Calculated properties

| Formula | System | Method | Remark | (+/-) thermodynamic transition level below the conduction band edge [eV] | (+/-) thermodynamic transition level above the valence band edge [eV] |
|---|---|---|---|---|---|
| N_O in low-density a-InGaZnO4 (5.53 g/cm³) | first shell of the O site before the defect is introduced: Ga at 1.90 Å, In at 2.25, 2.25 and 2.32 Å | DD-PBE0 | a learned potential made the glass; not checked against measurements, and a related check on crystals missed; one site in one model | 1.21 | 2.43 |